Computed values

PET-MAD-S 1.6 (machine-learned potential) gives Rb2LiCdF6 (rubidium lithium cadmium fluoride) (Fm-3m) (+1% biaxial strain in the (001) plane) an energy relative to the unstrained cell of 0.488 meV/atom and a mean in-plane stress, positive in tension of 0.529 GPa.
GFN1-xTB (tight binding) gives Nb (Im-3m) (-1.6% biaxial strain in the (110) plane) an energy relative to the unstrained cell of 3.864 meV/atom and a mean in-plane stress, positive in tension of -2.763 GPa.
r2SCAN gives the Co-Ni compound CoNi3 (P-6m2) (+1.5% biaxial strain in the (0001) plane, other dimensions held) (remark: doubtful) an energy relative to the unstrained cell of 7.903 meV/atom.
MACE-MPA-0 (machine-learned potential) gives Zr4ZnC2Bi (P-6m2) (-2% biaxial strain in the (10-10) plane) an energy relative to the unstrained cell of 8.556 meV/atom and a mean in-plane stress, positive in tension of -3.968 GPa.
PET-OMat-S (machine-learned potential) gives Cd3HgS2Se2 (R3m) (-0.8% biaxial strain in the (11-20) plane) an energy relative to the unstrained cell of 0.841 meV/atom and a mean in-plane stress, positive in tension of -0.606 GPa.
PET-MAD-S 1.6 (machine-learned potential) predicts that CoPtPd2Si5 (P3m1) (+3% uniaxial strain along [0001], other dimensions held) has an energy relative to the unstrained cell of 7.943 meV/atom and a uniaxial stress, positive in tension of 5.278 GPa.
Stillinger-Weber (force field) predicts that Hg3Zn2S5 (mercury zinc sulfide) (I-4m2) (+1% uniaxial strain along [001], other dimensions held) has an energy relative to the unstrained cell of 0.677 meV/atom and a uniaxial stress, positive in tension of 0.936 GPa.
PBEsol gives In5P4Sb (I-4m2) (-1.5% uniaxial strain along [001]) an energy relative to the unstrained cell of 0.935 meV/atom and a uniaxial stress, positive in tension of -0.736 GPa.
Stillinger-Weber (force field) gives Cd3Zn5S6Te2 (P3m1) (+1.6% biaxial strain in the (0001) plane, other dimensions held) an energy relative to the unstrained cell of 7.917 meV/atom and a mean in-plane stress, positive in tension of 3.173 GPa.
PET-OMAD-S (machine-learned potential) gives SrCaF4 (P4/mmm) (-3% biaxial strain in the (001) plane, other dimensions held) an energy relative to the unstrained cell of 16.15 meV/atom and a mean in-plane stress, positive in tension of -6.358 GPa.
PBEsol gives CuV3O8 (copper vanadium oxide) (C2/m) (-0.5% biaxial strain in the (010) plane) (remark: doubtful) an energy relative to the unstrained cell of 0.159 meV/atom and a mean in-plane stress, positive in tension of -0.379 GPa.
PBEsol gives AgCdAlTe3 (silver cadmium aluminum telluride) (Cm) (-0.8% biaxial strain in the (001) plane) an energy relative to the unstrained cell of 0.779 meV/atom and a mean in-plane stress, positive in tension of -0.466 GPa.
PET-OMat-S (machine-learned potential) predicts that Ta2NbN3 (tantalum niobium nitride) (P-6) (-1.5% biaxial strain in the (0001) plane) has an energy relative to the unstrained cell of 10.79 meV/atom and a mean in-plane stress, positive in tension of -10.02 GPa.
MACE-MPA-0 (machine-learned potential) predicts that MgZn4Se2Te3 (R3m) (+2% uniaxial strain along [11-20]) has an energy relative to the unstrained cell of 1.785 meV/atom and a uniaxial stress, positive in tension of 1.003 GPa.
PET-OMAD-S (machine-learned potential) predicts that the Sc-Ta-Co compound Sc2TaCo (Imm2) (+2% biaxial strain in the (010) plane) has an energy relative to the unstrained cell of 9.012 meV/atom and a mean in-plane stress, positive in tension of 3.973 GPa.
PET-OMat-S (machine-learned potential) gives CaPdGa (P21/c) (+3% biaxial strain in the (100) plane) an energy relative to the unstrained cell of 7.318 meV/atom and a mean in-plane stress, positive in tension of 1.750 GPa.